Simulation summary

We ran PET-MAD-S 1.6 (machine-learned potential) on ordered AlP0.4As0.6 in I-4m2 ((110) biaxial strain, ε = +2%) and found that its strain energy per atom is 6.021 meV per atom and its avg. in-plane stress (+ = tension) is 2.150 GPa. When ZrTiAu in Imma is calculated with GGA-PBEsol, the frequency of the lowest Γ-point optical mode (negative values denote imaginary frequencies) is 40.38 1/cm. We ran r²SCAN-L on CaZn3S4 in Amm2 and found that its theoretical bandgap energy is 2.20 eV. We ran r²SCAN+D3(BJ)-ATM on CaAl2S4 in Cccm and found that its electron effective mass is 0.77 m0. We ran HSE on GaAlAsSb in Pmc2_1 and found that its theoretical lowest direct band-gap energy E_dir is 0.860 eV. We ran GGA-PBEsol on AlTiTa in P4/nmm and found that its (ρλ)_ab is 6.553 10⁻¹⁶ Ω m², its ρλ along the c-axis is 45.97 10⁻¹⁶ Ω m², its Poisson's ratio (Voigt–Reuss–Hill average) is 0.316, its polycrystalline longitudinal sound velocity is 4.991 km/s, its polycrystalline transverse sound velocity is 2.589 km/s and its Debye characteristic temperature from elastic data is 337.4 K. We ran GGA-PBEsol on BaPdTe2 in I-4m2 and found that its ρ × λ (directional average) is 28.86 10⁻¹⁶ Ω m², its (ρλ)_ab is 26.45 10⁻¹⁶ Ω m², its ρλ along the c-axis is 35.32 10⁻¹⁶ Ω m², its Poisson's ratio (Voigt–Reuss–Hill average) is 0.333, its polycrystalline longitudinal sound velocity is 3.467 km/s and its polycrystalline transverse sound velocity is 1.736 km/s. When GaPOS3 in P1 (-1.2% [001] uniaxial strain) is calculated with GW (G0W0 from HSE06), the theoretical bandgap energy is 5.17 eV. We ran r²SCAN on BaSr2Tl3S3Cl3 in Cm (-2% biaxial strain in the (001) plane) and found that its strain energy per atom is 4.066 meV per atom and its avg. in-plane stress (+ = tension) is -1.019 GPa. We ran rVV10 on HfZrTiS6 in Cm and found that its hole effective mass mh* harmonically averaged over directions is 0.647 m0. When LaGa2Ge2 in P-3m1 is calculated with HSE, the atomic volume is 22.8 Å3/atom. When Zr3Ti6C2N in C2/m is calculated with vdW-DF3-opt2 (remark: doubtful: it includes the strain energy of another functional's geometry), the formation energy per atom is -0.69 eV atom⁻¹.